DFT results

compound & case & method & remark & result \\
\hline
pristine TiN(100) & reaction [C6H13S]* + MoCl5 → Cl* + [C6H13S]MoCl4 at a full inhibitor layer of hexanethiol (bound by HexSH → C6H13S* + ½ H2; 5.6 per nm²), less one molecule per cell,, 1.78 nm² surface unit cell, gas-phase pressure of 10 Pa & transition-state theory on r2SCAN+rVV10 & not checked against measurements; from a constrained structure, not a true saddle; the adsorbed precursor is ionized, so this holds only at about one per cell; the products lie above the transition state; with estimated vibrations & log10 of the pre-exponential factor for the reaction from the adsorbed state in s⁻¹ at 400 °C 10.8 \\
bare W(110) surface & reaction Ta(NtBu)(NMe2)3 → Ta(NtBu)(NMe2)2* + NMe2* (Ta(NtBu)(NMe2)3 = (tert-butylimido)tris(dimethylamido)tantalum) at a full inhibitor layer of butanethiol (bound by BuSH → C4H9S* + ½ H2; 6.1 per nm²), 1.48 nm² surface unit cell, gas-phase pressure of 10 Pa & transition-state theory on r2SCAN+rVV10 & not checked against measurements; from a constrained structure, not a true saddle; with estimated vibrations & log10 of the pre-exponential factor for the reaction from the adsorbed state in s⁻¹ at 250 °C 9.1; log10 of the rate constant from the adsorbed state in s⁻¹ at 250 °C -76.6 \\